Simulation summary

| formula | space group | case | theory | remark | result |
|---|---|---|---|---|---|
| V2CoAl | I4/mmm | neutral V vacancy (next to 5 Al, 4 Co and 5 V), 32-atom cell | DFT (r2SCAN) | doubtful | net spin moment of the cell 8.755 μB |
| Cu2CoCrO4 | C2/m | N_O defect (next to 3 Co and 1 Cu), 1/16 substitution | DFT (r2SCAN) | doubtful | net spin moment of the cell 1 μB |
| InAl5As6 | R3 | neutral In_i defect, supercell size: 24 atoms | MS0 | doubtful | net spin moment of the cell 0.446 μB; largest spin moment on one atom 0.023 μB |
| FePt6Cu | P4/mmm | Ga_Cu defect, 1/4 substitution | SOGGA | doubtful | net spin moment of the cell 16.37 μB |
| AgTlRhF6 | P312 | neutral Cu interstitial, 27-atom cell | HSE12 | - | net spin moment of the cell 2 μB; largest spin moment on one atom 0.849 μB |
| RbKAuSb | Ama2 | neutral H_i defect, supercell size: 32 atoms | DFT (LDA) | doubtful | net spin moment of the cell 0.269 μB; largest spin moment on one atom 0.021 μB |
| ordered SnS1.5Se0.5 | P3m1 | Bi_Se defect (site 2 of 2), x_Bi = 25% | rev-vdW-DF2 | doubtful | net spin moment of the cell 0.159 μB; largest spin moment on one atom 0.040 μB |
| Sr3Ga3Si2SbO14 | P321 | Pb substituting for Ga, 1 in 6 | DFT-PBEsol | - | net spin moment of the cell 1 μB; largest spin moment on one atom 0.174 μB |
| CsPbBiCl6 | P312 | neutral Cs_i defect, supercell size: 27 atoms | DFT-PBEsol | doubtful | net spin moment of the cell 0.247 μB; largest spin moment on one atom 0.021 μB |
| copper(II) hexafluorosilicate | P-1 | O_F defect (site 1 of 3), x_O = 16.7% | PBEsol+D3 | - | net spin moment of the cell 2 μB; largest spin moment on one atom 0.744 μB |
| CdZnGeO4 | I212121 | neutral Vac_Ge defect, supercell size: 28 atoms | DFT-PBEsol | - | net spin moment of the cell 4 μB; largest spin moment on one atom 0.616 μB |
| ordered In0.5Ga0.5Se | P-6m2 | neutral In_Se defect (site 1 of 4), supercell size: 48 atoms | r2SCAN+rVV10 | doubtful | net spin moment of the cell 0.333 μB; largest spin moment on one atom 0.045 μB |
| RbK3Na2As2 | P3m1 | neutral Vac_Na defect (site 1 of 2), supercell size: 32 atoms | DFT (r2SCAN) | - | net spin moment of the cell 1 μB; largest spin moment on one atom 0.236 μB |
| Na2H2Ni3P2O10 | P-1 | S_O defect (site 3 of 4), 1/20 substitution | DFT (r2SCAN) | - | net spin moment of the cell 12 μB; largest spin moment on one atom 1.693 μB |
| MgAl2O4 spinel | Fd-3m | Cu substituting for Mg, 12.5% Cu | DD-r2SCANH | - | net spin moment of the cell 1 μB |
| KCrS2O8 | P-3 | V substituting for S, 1 in 6 | DFT-PBEsol | - | net spin moment of the cell 8 μB; largest spin moment on one atom 2.129 μB |
| silver tantalate | R-3c | Zr_Ta defect, 1/8 substitution | TPSS | doubtful: the moment doesn't fit the electron count, so bands are partly filled on this k-mesh | net spin moment of the cell 0.520 μB; largest spin moment on one atom 0.033 μB |
| Mg2SnGeN4 | Pc | neutral Sn vacancy, 32-atom cell | DFT-PBEsol | - | net spin moment of the cell 4.001 μB |
| Ba3FeO4 | R-3c | Ga_Fe defect, 1/4 substitution | mTASK | doubtful | net spin moment of the cell 13 μB |
| sodium metathioborate | R-3c | Pb_Na defect, x_Pb = 16.7% | DFT (LDA) | doubtful: the moment doesn't fit the electron count, so bands are partly filled on this k-mesh | net spin moment of the cell 0.859 μB; largest spin moment on one atom 0.101 μB |
| Ga2Se2Te | I41md | Hg_Ga defect, 1/16 substitution | DFT-PBEsol | doubtful | net spin moment of the cell 0.189 μB; largest spin moment on one atom 0.032 μB |
| MoCoGa | I4mm | neutral Vac_Co defect, supercell size: 27 atoms | DFT-PBEsol | doubtful | net spin moment of the cell 1.408 μB |
| SrAl2O4 | Ama2 | N substituting for O (site 1 of 3), 12.5% N | DFT-PBEsol | - | net spin moment of the cell 1 μB; largest spin moment on one atom 0.569 μB |
| ScInGaN3 | C2 | neutral Vac_In defect (site 1 of 2), supercell size: 36 atoms | OFR2 | doubtful: the moment doesn't fit the electron count, so bands are partly filled on this k-mesh | net spin moment of the cell 1.77 μB; largest spin moment on one atom 0.251 μB |
| Ba3SrTa2O9 | P-3m1 | Y_Ta defect, 1/4 substitution | optPBE-vdW | - | net spin moment of the cell 2 μB; largest spin moment on one atom 0.512 μB |
| Al6P3As2Sb | Cm | Hg_Al defect (site 4 of 6), 1/36 substitution | DD-r2SCANH | doubtful | net spin moment of the cell 1 μB |
| KGdS2 | R-3m | neutral Vac_Gd defect, supercell size: 28 atoms | DD-r2SCANH | - | net spin moment of the cell 39 μB; largest spin moment on one atom 7.033 μB |
| Zn2InPN4 | Pmn21 | Zr_In defect, 1/4 substitution | DFT (r2SCAN) | doubtful: the moment doesn't fit the electron count, so bands are partly filled on this k-mesh | net spin moment of the cell 0.690 μB; largest spin moment on one atom 0.287 μB |
| cubic strontium titanate | Pm-3m | Cu_Ti defect, 1/7 substitution | DFT-PBEsol | - | net spin moment of the cell 1.025 μB; largest spin moment on one atom 0.450 μB |
| CoNi2AgAl4 | P4/mmm | neutral Ni_Ag defect, supercell size: 32 atoms | r2SCAN+rVV10 | doubtful | net spin moment of the cell 5.256 μB |
| Pd2GeO6 | - | As_O defect (next to 2 Ge and 1 Pd) in a sheet, 1/30 substitution | SCAN+rVV10 | - | net spin moment of the cell 1 μB; largest spin moment on one atom 0.299 μB |
| α-TeO2 | P41212 | W substituting for Te, 1 in 8 | DFT (LDA) | - | net spin moment of the cell 2 μB; largest spin moment on one atom 1.416 μB |